compound  space group  case  measured  theory  remark  result
orthorhombic BAlAsSb  Pmm2  -  -  PBEsol+D3(BJ)  -  average DOS within approximately ±0.2 eV of the Fermi level 0.083 states/eV per atom
tetragonal Pb<sub>2</sub>ZrNbO<sub>6</sub> (lead zirconium niobium oxide)  P4/mmm  -  -  DFT (LDA)  -  average DOS within approximately ±0.2 eV of the Fermi level 0.373 states/eV per atom
Sr2IrSnO6  P4/mmm  -  -  DFT (r2SCAN)  -  average DOS within approximately ±0.2 eV of the Fermi level 0.219 states/eV per atom; spin polarization near E<sub>F</sub> -68.71 %; largest on-site spin moment 0.650 μ_B
HfZrN2  P4/nmm  +1% biaxial strain in the (001) plane  -  DFT (PBE)  -  average DOS within approximately ±0.2 eV of the Fermi level 0.315 states/eV per atom; strain energy per atom 4.231 meV/atom; average in-plane stress (tensile positive) 5.657 GPa
Li2CuTi  P4/mmm  at 16 GPa  -  DFT (LDA)  doubtful  average DOS within approximately ±0.2 eV of the Fermi level 1.174 states/eV per atom; average Fermi velocity 2.508 10⁵ m/s; largest on-site spin moment 0.000 μ_B
cubic Pt  Fm-3m  -  shear modulus 61 GPa (fcc), Young's modulus 173 GPa (fcc), C11 346.7 GPa (fcc, 298 K), C12 250.7 GPa (single crystal, 300 K)  DFT (LDA)  -  average DOS within approximately ±0.2 eV of the Fermi level 1.748 states/eV per atom; average Fermi velocity 4.452 10⁵ m/s; Voigt–Reuss–Hill shear modulus 72.74 GPa; E<sub>Hill</sub> 202.7 GPa; elastic constant C<sub>11</sub> 383.7 GPa; elastic constant C<sub>12</sub> 282.0 GPa
hexagonal MnSe (manganese selenide)  P6<sub>3</sub>/mmc  keeping the NiSe lattice  -  AM05  -  average DOS within approximately ±0.2 eV of the Fermi level 1.160 states/eV per atom; average Fermi velocity 2.362 10⁵ m/s; spin polarization near E<sub>F</sub> -43.94 %; largest on-site spin moment 2.782 μ_B
Li2AgPb  F-43m  -  -  DFT (PBE)  -  average DOS within approximately ±0.2 eV of the Fermi level 0.276 states/eV per atom; average Fermi velocity 9.842 10⁵ m/s; orientationally averaged unscreened plasma frequency 6.145 eV; mean ρ<sub>0</sub> × λ over crystal directions 13.20 10⁻¹⁶ Ω m²